Calculated properties

According to r²SCAN+rVV10, perovskite SrTiO3 with 3 Sr replaced by Ba in a supercell of 4 formula units (lowest arrangement found, (001) film at -3% biaxial strain, space group P4mm, pseudocubic axes a ≤ b) (remark: not checked against measurements; for one orientation of the dopants; omits the quantum motion that keeps real SrTiO3 non-polar; includes local shifts around the defects) has an average polar shift of Ti in the a direction of 0.000 angstrom, a mean Ti polar displacement along the b axis of 0.000 angstrom and an average polar displacement of Ti along c of 0.224 angstrom. According to DFT (PBEsol), Ruddlesden-Popper-type Sr2TiO4 ((001) film clamped to the lattice of SrMoO3, space group Fmm2, the ideal Ruddlesden-Popper cell's axes a ≤ b) (remark: not checked against measurements; functionals disagree on how polar it is; its symmetry isn't settled) has an average polar shift of Ti in the a direction of 0.047 angstrom, a mean Ti polar displacement along the b axis of 0.047 angstrom and an average polar displacement of Ti along c of 0.000 angstrom. At the DFT-LDA level, nitrogen-doped TiO2 anatase with interstitial hydrogen (1 N in place of O and 1 H_int in 8 formula units) (stress-free Cm phase, most stable arrangement tested, ideal anatase frame with a ≤ b) (remark: not checked against measurements; includes local shifts around the defects) shows an average polar shift of Ti in the a direction of 0.018 angstrom, a mean Ti polar displacement along the b axis of 0.000 angstrom, an average polar displacement of Ti along c of 0.004 angstrom and an ionic contribution to the polarization based on formal charges of 3.2 μC/cm2. At the DFT (PBEsol) level, perovskite SrTiO3 with 1 Sr replaced by Ba in a supercell of 4 formula units ((001) film clamped to the lattice of SrMoO3, space group Pmm2, pseudocubic axes a ≤ b) (remark: not checked against measurements; for one orientation of the dopants; its symmetry isn't settled; omits the quantum motion that keeps real SrTiO3 non-polar; includes local shifts around the defects) shows an average polar shift of Ti in the a direction of 0.099 angstrom, a mean Ti polar displacement along the b axis of 0.099 angstrom and an average polar displacement of Ti along c of 0.000 angstrom. According to DFT (PBEsol), anatase TiO2 with 1 Sc for Ti and 1 P for Ti in 8 formula units (lowest arrangement found, stress-free, space group Cm, the ideal anatase cell's axes a ≤ b) (remark: not checked against measurements; includes local shifts around the defects) has an average polar shift of Ti in the a direction of 0.000 angstrom, a mean Ti polar displacement along the b axis of 0.024 angstrom and an average polar displacement of Ti along c of 0.018 angstrom. At the r²SCAN+rVV10 level, Sn-doped rutile TiO2 (6 Sn replacing Ti in 8 formula units) (one SQS realization, zero-stress geometry, s.g. Cm, axes in the parent rutile setting with a ≤ b) (remark: not checked against measurements; functionals disagree on whether it's polar; undoped rutile TiO2 comes out much too soft; includes local shifts around the defects) shows an average polar shift of Ti in the a direction of 0.037 angstrom, a mean Ti polar displacement along the b axis of 0.037 angstrom and an average polar displacement of Ti along c of 0.009 angstrom. According to r²SCAN+rVV10, Ba-deficient perovskite BaTiO3 with 1 Ba-site vacancy and 2 Ba-site Y per 8 f.u. (minimum-energy configuration among those sampled, fully optimized, P4mm symmetry, a ≤ b ≤ c in pseudocubic notation) (remark: not checked against measurements; functionals give different forms of the perovskite cell; includes local shifts around the defects) has an average polar shift of Ti in the a direction of 0.000 angstrom, a mean Ti polar displacement along the b axis of 0.000 angstrom and an average polar displacement of Ti along c of 0.306 angstrom. At the DFT-LDA level, anatase TiO2 with 4 Zr for Ti in 8 formula units (one quasi-random cell, stress-free, space group P21, the ideal anatase cell's axes a ≤ b) (remark: not checked against measurements; functionals disagree on how polar it is; includes local shifts around the defects) shows an average polar shift of Ti in the a direction of 0.017 angstrom, a mean Ti polar displacement along the b axis of 0.017 angstrom, an average polar displacement of Ti along c of 0.000 angstrom and an ionic contribution to the polarization based on formal charges of 0.5 μC/cm2. At the r²SCAN+rVV10 level, RP-phase Sr2TiO4 with 1 Pb_Sr per 4 f.u. (stress-free, space group Cm, the ideal Ruddlesden-Popper cell's axes a ≤ b) (remark: not checked against measurements; includes local shifts around the defects) shows an average polar shift of Ti in the a direction of 0.000 angstrom, a mean Ti polar displacement along the b axis of 0.026 angstrom and an average polar displacement of Ti along c of 0.002 angstrom. At the DFT-LDA level, anatase TiO2 with 1 Dy for Ti and 1 Ta for Ti in 8 formula units (lowest arrangement found, stress-free, space group Cm, the ideal anatase cell's axes a ≤ b) (remark: not checked against measurements; functionals disagree on whether it's polar; includes local shifts around the defects) shows an average polar shift of Ti in the a direction of 0.014 angstrom, a mean Ti polar displacement along the b axis of 0.000 angstrom and an average polar displacement of Ti along c of 0.058 angstrom. At the r²SCAN+rVV10 level, anatase-type TiO2 with Ti-site co-doping by 2 Al and 1 Mo per 8 formula units (stress-free Cm phase, most stable arrangement tested, ideal anatase frame with a ≤ b) (remark: not checked against measurements; includes local shifts around the defects) shows an average polar shift of Ti in the a direction of 0.000 angstrom, a mean Ti polar displacement along the b axis of 0.017 angstrom, an average polar displacement of Ti along c of 0.034 angstrom and an ionic contribution to the polarization based on formal charges of 1.7 μC/cm2. According to DFT-LDA, rutile-structured TiO2 with 1 barium substituted for titanium and 1 missing oxygen atom per 12 formula units (lowest-energy configuration found, relaxed to zero stress, space group P1, parent rutile axes with a ≤ b) (remark: not checked against measurements; the rutile cell is probably only metastable; the rutile cell is partly reconstructed; the rutile cell can't hold a distortion that may lower it; undoped rutile TiO2 comes out much too soft; includes local shifts around the defects) has an average polar shift of Ti in the a direction of 0.018 angstrom, a mean Ti polar displacement along the b axis of 0.010 angstrom and an average polar displacement of Ti along c of 0.048 angstrom. According to DFT-LDA, rutile-structured TiO2 with 2 boron substituted for titanium and 1 missing oxygen atom per 8 formula units (lowest-energy configuration found, relaxed to zero stress, space group P1, parent rutile axes with a ≤ b) (remark: not checked against measurements; the rutile cell is probably only metastable; undoped rutile TiO2 comes out much too soft; includes local shifts around the defects) has an average polar shift of Ti in the a direction of 0.016 angstrom, a mean Ti polar displacement along the b axis of 0.033 angstrom and an average polar displacement of Ti along c of 0.074 angstrom. According to DFT-LDA, magnesium- and fluorine-doped TiO2 anatase (1 Mg in place of titanium and 2 F in place of oxygen in 8 formula units) (stress-free Cm phase, most stable arrangement tested, ideal anatase frame with a ≤ b) (remark: not checked against measurements; includes local shifts around the defects) has an average polar shift of Ti in the a direction of 0.017 angstrom, a mean Ti polar displacement along the b axis of 0.000 angstrom, an average polar displacement of Ti along c of 0.048 angstrom and an ionic contribution to the polarization based on formal charges of 8.3 μC/cm2. At the DFT (PBEsol) level, rutile-structured TiO2 with 1 beryllium substituted for titanium and 1 missing oxygen atom per 12 formula units (lowest-energy configuration found, relaxed to zero stress, space group P1, parent rutile axes with a ≤ b) (remark: not checked against measurements; undoped rutile TiO2 comes out much too soft; includes local shifts around the defects) shows an average polar shift of Ti in the a direction of 0.006 angstrom, a mean Ti polar displacement along the b axis of 0.001 angstrom and an average polar displacement of Ti along c of 0.068 angstrom. According to DFT (PBEsol), Al-doped anatase TiO2 with 2 Al substituting for Ti and 1 oxygen vacancy per 16 formula units (SG P1, 1 SQS cell, unstressed, ideal-anatase axes a ≤ b) (remark: not checked against measurements; includes local shifts around the defects) has an average polar shift of Ti in the a direction of 0.009 angstrom, a mean Ti polar displacement along the b axis of 0.033 angstrom, an average polar displacement of Ti along c of 0.026 angstrom and an ionic contribution to the polarization based on formal charges of 5.8 μC/cm2. According to DFT (PBEsol), Zr-doped rutile TiO2 (1 Zr replacing Ti in 8 formula units) (commensurately strained (101) thin film on SnO2, film space group P1, in the ideal rutile frame) (remark: not checked against measurements; for one orientation of the dopants; undoped rutile TiO2 comes out much too soft; includes local shifts around the defects) has an average polar shift of Ti in the a direction of 0.033 angstrom, a mean Ti polar displacement along the b axis of 0.034 angstrom and an average polar displacement of Ti along c of 0.011 angstrom. At the DFT (PBEsol) level, perovskite-type CaTiO3 co-doped on the Ti sublattice with 1 Y and 1 Nb per 8 formula units (lowest-energy config. found, stress = 0, SG P1, pseudocubic a ≤ b ≤ c) (remark: not checked against measurements; includes local shifts around the defects) shows an average polar shift of Ti in the a direction of 0.040 angstrom, a mean Ti polar displacement along the b axis of 0.015 angstrom and an average polar displacement of Ti along c of 0.014 angstrom. At the DFT (PBEsol) level, perovskite CaTiO3 with 5 Ti replaced by Sn in a supercell of 8 formula units (one SQS realization, zero-stress geometry, s.g. P1, a ≤ b ≤ c in pseudocubic notation) (remark: not checked against measurements; includes local shifts around the defects) shows an average polar shift of Ti in the a direction of 0.066 angstrom, a mean Ti polar displacement along the b axis of 0.000 angstrom, an average polar displacement of Ti along c of 0.068 angstrom and an ionic contribution to the polarization based on formal charges of 5.4 μC/cm2. At the DFT (PBEsol) level, In-doped anatase TiO2 with 2 In substituting for Ti and 1 oxygen vacancy per 12 formula units (relaxed to zero stress, lowest-energy configuration sampled, SG P1, axes as in ideal anatase, a ≤ b) (remark: not checked against measurements; includes local shifts around the defects) shows an average polar shift of Ti in the a direction of 0.009 angstrom, a mean Ti polar displacement along the b axis of 0.006 angstrom, an average polar displacement of Ti along c of 0.014 angstrom and an ionic contribution to the polarization based on formal charges of 2.9 μC/cm2. According to r²SCAN+rVV10, perovskite SrTiO3 with 3 Sr replaced by Ba in a supercell of 4 formula units (lowest arrangement found, (110) film clamped to the lattice of SrRuO3, space group Pmm2, pseudocubic axes a ≤ b) (remark: not checked against measurements; for one orientation of the dopants; omits the quantum motion that keeps real SrTiO3 non-polar; includes local shifts around the defects) has an average polar shift of Ti in the a direction of 0.099 angstrom, a mean Ti polar displacement along the b axis of 0.099 angstrom and an average polar displacement of Ti along c of 0.000 angstrom. At the DFT-LDA level, TiO2:La,Li (rutile, 2 La_Ti + 2 Li_i in 8 f.u.) (lowest arrangement found, stress-free, space group Ima2, the ideal rutile cell's axes a ≤ b) (remark: not checked against measurements; undoped rutile TiO2 comes out much too soft; includes local shifts around the defects) shows an average polar shift of Ti in the a direction of 0.000 angstrom, a mean Ti polar displacement along the b axis of 0.000 angstrom and an average polar displacement of Ti along c of 0.254 angstrom. According to DFT-LDA, rutile TiO2 with 2 Y for Ti and 1 O vacancy in 8 formula units (lowest arrangement found, (101) film clamped to the lattice of SnO2, space group P1, the ideal rutile cell's axes) (remark: not checked against measurements; undoped rutile TiO2 comes out much too soft; includes local shifts around the defects) has an average polar shift of Ti in the a direction of 0.077 angstrom, a mean Ti polar displacement along the b axis of 0.077 angstrom, an average polar displacement of Ti along c of 0.002 angstrom and an ionic contribution to the polarization based on formal charges of 9.3 μC/cm2. At the DFT (PBEsol) level, SrTiO3 (perovskite) ((111) film clamped to the lattice of SrNbO3, space group Cc, pseudocubic axes a ≤ b ≤ c) (remark: not checked against measurements; omits the quantum motion that keeps real SrTiO3 non-polar) shows an average polar shift of Ti in the a direction of 0.124 angstrom, a mean Ti polar displacement along the b axis of 0.098 angstrom and an average polar displacement of Ti along c of 0.097 angstrom. At the r²SCAN+rVV10 level, SrTiO3 (perovskite) ((110) film clamped to the lattice of LaNiO3, space group Imm2, pseudocubic axes a ≤ b) (remark: not checked against measurements; functionals disagree on whether it's polar; omits the quantum motion that keeps real SrTiO3 non-polar) shows an average polar shift of Ti in the a direction of 0.015 angstrom, a mean Ti polar displacement along the b axis of 0.014 angstrom and an average polar displacement of Ti along c of 0.000 angstrom. At the r²SCAN+rVV10 level, perovskite SrTiO3 with 1 Ti replaced by Hf in a supercell of 4 formula units (epitaxial (001) film, -2% in-plane biaxial strain, P4 symmetry, axes apc ≤ bpc) (remark: not checked against measurements; for one orientation of the dopants; omits the quantum motion that keeps real SrTiO3 non-polar; includes local shifts around the defects) shows an average polar shift of Ti in the a direction of 0.000 angstrom, a mean Ti polar displacement along the b axis of 0.000 angstrom and an average polar displacement of Ti along c of 0.099 angstrom. According to r²SCAN+rVV10, perovskite SrTiO3 with 6 Ti replaced by Hf in a supercell of 8 formula units (one SQS realization, zero-stress geometry, s.g. P21, a ≤ b ≤ c in pseudocubic notation) (remark: not checked against measurements; omits the quantum motion that keeps real SrTiO3 non-polar; includes local shifts around the defects) has an average polar shift of Ti in the a direction of 0.000 angstrom, a mean Ti polar displacement along the b axis of 0.000 angstrom and an average polar displacement of Ti along c of 0.127 angstrom. At the r²SCAN+rVV10 level, perovskite SrTiO3 with 1 Ga for Ti and 1 F for O in 8 formula units (lowest arrangement found, stress-free, space group Pm, pseudocubic axes a ≤ b ≤ c) (remark: not checked against measurements; its symmetry isn't settled; omits the quantum motion that keeps real SrTiO3 non-polar; includes local shifts around the defects) shows an average polar shift of Ti in the a direction of 0.007 angstrom, a mean Ti polar displacement along the b axis of 0.000 angstrom and an average polar displacement of Ti along c of 0.077 angstrom. At the DFT (PBEsol) level, In-doped anatase TiO2 with 2 In substituting for Ti and 1 oxygen vacancy per 24 formula units (stress-free orthorhombic cell (Pmm2), most stable ordering examined, axes of the anatase prototype with a ≤ b) (remark: not checked against measurements; includes local shifts around the defects) shows an average polar shift of Ti in the a direction of 0.000 angstrom, a mean Ti polar displacement along the b axis of 0.000 angstrom and an average polar displacement of Ti along c of 0.009 angstrom. At the DFT-LDA level, Zr-doped rutile TiO2 (1 Zr replacing Ti in 8 formula units) ((110) film at -2% biaxial strain, space group Imm2, the ideal rutile cell's axes a ≤ b) (remark: not checked against measurements; for one orientation of the dopants; undoped rutile TiO2 comes out much too soft; includes local shifts around the defects) shows an average polar shift of Ti in the a direction of 0.016 angstrom, a mean Ti polar displacement along the b axis of 0.016 angstrom and an average polar displacement of Ti along c of 0.000 angstrom. At the DFT-LDA level, rutile-structured TiO2 with 1 magnesium substituted for titanium and 1 missing oxygen atom per 8 formula units (most stable configuration found, (110)-oriented film coherently strained on IrO2, P1 symmetry, ideal rutile axes with a ≤ b) (remark: not checked against measurements; functionals disagree on whether it's polar; for one orientation of the dopants; undoped rutile TiO2 comes out much too soft; includes local shifts around the defects) shows an average polar shift of Ti in the a direction of 0.000 angstrom, a mean Ti polar displacement along the b axis of 0.015 angstrom and an average polar displacement of Ti along c of 0.182 angstrom. At the DFT (PBEsol) level, La/Al co-doped SrTiO3 perovskite (1 La replacing Sr and 1 Al replacing Ti per 4 f.u.) (lowest arrangement found, (001) film clamped to the lattice of SrVO3, space group P2, pseudocubic axes a ≤ b) (remark: not checked against measurements; for one orientation of the dopants; omits the quantum motion that keeps real SrTiO3 non-polar; includes local shifts around the defects) shows an average polar shift of Ti in the a direction of 0.000 angstrom, a mean Ti polar displacement along the b axis of 0.000 angstrom, an average polar displacement of Ti along c of 0.004 angstrom and an ionic contribution to the polarization based on formal charges of 0.6 μC/cm2.